Simulation summary

cubic HgZn2Pb (F-43m, cubic) was studied in PET-OMat-S (machine-learned potential), where its c11 equals 29.24 GPa, its c12 equals 39.30 GPa and its c44 equals -62.98 GPa. Within MACE-MPA-0 (machine-learned potential), rhombohedral Al4PbSi (R3m, rhombohedral) (remark: doubtful: it relaxed to a cell whose proportions differ from the given one's by over 8%) is found to have a c11 of 49.94 GPa, a c12 of 51.04 GPa, a c13 of 38.80 GPa, a c33 of 52.18 GPa and a c44 of 13.41 GPa. Within EAM (force field), Cu (Im-3m) is found to have a c11 of 131.5 GPa, a c12 of 145.8 GPa and a c44 of 80.77 GPa. tetragonal WMoCuAl5 (P4/mmm, tetragonal) was studied in SevenNet-0 (machine-learned potential), where its c11 equals 152.9 GPa, its c12 equals 156.3 GPa, its c13 equals 133.7 GPa, its c33 equals 238.2 GPa and its c44 equals 36.10 GPa. rhombohedral BiGaS3 (R3c, rhombohedral) (0.5 GPa) was studied in PET-OMAD-S (machine-learned potential), where its c11 equals 96.46 GPa, its c12 equals 74.20 GPa, its c13 equals 32.11 GPa, its c33 equals 86.59 GPa and its c44 equals 5.41 GPa. cubic W2CoGa (Fm-3m, cubic) was studied in PET-OMat-S (machine-learned potential), where its c11 equals 121.4 GPa, its c12 equals 294.4 GPa and its c44 equals 82.18 GPa. bcc ruthenium was studied in r²SCAN (remark: doubtful: the cell is unstable against strain in DFT), where its c11 equals 66.95 GPa, its c12 equals 429.8 GPa and its c44 equals 191.4 GPa. bcc iron (Im-3m, cubic) was studied in PBEsol, where its c11 equals 323.5 GPa, its c12 equals 177.2 GPa and its c44 equals 127.3 GPa. When it is measured, the C11 is 226 GPa (α, 298 K), the C12 is 141 GPa (α, bcc, single crystal, 298 K) and the C44 is 116 GPa (α (ferrite), single crystal). trigonal lanthanum lutetium oxide (P3m1, trigonal) was studied in MACE-MPA-0+D3(BJ) (machine-learned potential), where its c11 equals 181.8 GPa, its c12 equals 159.7 GPa, its c13 equals 85.83 GPa, its c33 equals 169.9 GPa and its c44 equals 60.09 GPa. ZnSn3O4 (I4mm) was studied in PBE+U+D3(BJ)-ATM (remark: doubtful: the cell is unstable against strain in DFT), where its c11 equals 161.9 GPa, its c12 equals -1.42 GPa, its c13 equals 8.27 GPa, its c33 equals 32.47 GPa and its c44 equals 4.29 GPa. Within r²SCAN, Ti (Im-3m) (remark: doubtful: the cell is unstable against strain in DFT) is found to have a c11 of 89.44 GPa, a c12 of 124.0 GPa and a c44 of 43.67 GPa. Within rev-vdW-DF2, tetragonal lead(II) oxide is found to have a c11 of 65.01 GPa, a c12 of 64.90 GPa, a c13 of 15.42 GPa, a c33 of 19.20 GPa and a c44 of 16.77 GPa. rhombohedral HfVO4 (R-3m, rhombohedral) was studied in CHGNet 0.3.0 (machine-learned potential), where its c11 equals 300.0 GPa, its c12 equals 213.9 GPa, its c13 equals 221.0 GPa, its c33 equals 335.5 GPa and its c44 equals 120.4 GPa. Co2NiSn (Fm-3m) was studied in MACE-MPA-0 (machine-learned potential), where its c11 equals 176.9 GPa, its c12 equals 178.2 GPa and its c44 equals 99.52 GPa. Within MACE-MPA-0 (machine-learned potential), rhombohedral RuCoNi2 (R3m, rhombohedral) is found to have a c11 of 382.4 GPa, a c12 of 181.5 GPa, a c13 of 113.0 GPa, a c33 of 458.9 GPa and a c44 of 35.52 GPa. rhombohedral LaCuSbCl (R3m, rhombohedral) was studied in PET-MAD-S 1.6 (machine-learned potential), where its c11 equals 30.50 GPa, its c12 equals 13.53 GPa, its c13 equals 23.85 GPa, its c33 equals 69.37 GPa and its c44 equals -9.97 GPa. tetragonal K4Cd2CS2 (P4/mmm, tetragonal) was studied in PET-MAD-S 1.6 (machine-learned potential), where its c11 equals 31.82 GPa, its c12 equals 16.50 GPa, its c13 equals 14.03 GPa, its c33 equals 38.78 GPa and its c44 equals 4.03 GPa. Within PET-OMat-S (machine-learned potential), cubic zirconium diselenide (Fm-3m, cubic) is found to have a c11 of 170.1 GPa, a c12 of 32.50 GPa and a c44 of -4.23 GPa. Within PET-MAD-S 1.6 (machine-learned potential), hexagonal TiGe (P6_3mc, hexagonal) (at the lattice parameters of SnGe) is found to have a c11 of 29.10 GPa, a c12 of 26.32 GPa, a c13 of 33.24 GPa, a c33 of 28.26 GPa and a c44 of 6.30 GPa. tetragonal titanium dioxide (P4_2/nmc, tetragonal) was studied in PET-OMat-S (machine-learned potential) (remark: doubtful: the cell is unstable against strain in DFT), where its c11 equals 226.9 GPa, its c12 equals 324.6 GPa, its c13 equals 61.91 GPa, its c33 equals 141.1 GPa and its c44 equals -148.3 GPa. Within r²SCAN, zinc-blende GeC (F-43m) (remark: doubtful) is found to have a c11 of 337.8 GPa, a Poisson's ratio (Voigt–Reuss–Hill average) of 0.168 and a longitudinal sound speed in the polycrystalline material of 8.239 km s⁻¹. Within PET-MAD-S 1.6+D3(BJ) (machine-learned potential), CaMgF2I2 (R-3m) is found to have a c11 of 24.81 GPa, a c12 of 6.20 GPa, a c13 of 11.51 GPa, a c33 of 36.69 GPa and a c44 of -29.45 GPa. Within PET-OMat-S (machine-learned potential), rhombohedral LiTaN2 (R-3m, rhombohedral) is found to have a c11 of 354.9 GPa, a c12 of 83.87 GPa, a c13 of 50.19 GPa, a c33 of 286.6 GPa and a c44 of -29.04 GPa. trigonal lanthanum scandate (P3m1, trigonal) (at the lattice parameters of LaLuO3) was studied in PBEsol, where its c11 equals 167.8 GPa, its c12 equals 112.8 GPa, its c13 equals 51.39 GPa, its c33 equals 93.58 GPa and its c44 equals 49.39 GPa.